Simulation summary

r²SCAN+rVV10 run on TiTaCr4 [F-43m], -1% biaxial strain in the (110) plane finished: average DOS within approximately ±0.2 eV of the Fermi level = 0.554 states/eV per atom, E(ε) − E(0) = 3.185 meV/atom, average in-plane stress (σxx + σyy)/2 (tensile > 0) = -3.854 GPa
HSE run on tetragonal La2Pd2PBiO2 [P4mm] finished: average DOS within approximately ±0.2 eV of the Fermi level = 0.356 states/eV per atom
r²SCAN run on tetragonal IrPt3 [P4/mmm] finished: average DOS within approximately ±0.2 eV of the Fermi level = 1.528 states/eV per atom, ħω_p (directional average) = 7.222 eV, ωp (basal plane) = 7.605 eV, ωp ∥ c = 6.387 eV, direction-averaged ρλ = 4.769 10⁻¹⁶ Ω m², basal-plane ρλ = 4.298 10⁻¹⁶ Ω m²
BEEF-vdW run on monoclinic Y4AsP2Se [P2/m], -0.75% (001) biaxial strain finished: average DOS within approximately ±0.2 eV of the Fermi level = 0.225 states/eV per atom, E(ε) − E(0) = 1.305 meV/atom, average in-plane stress (σxx + σyy)/2 (tensile > 0) = -1.161 GPa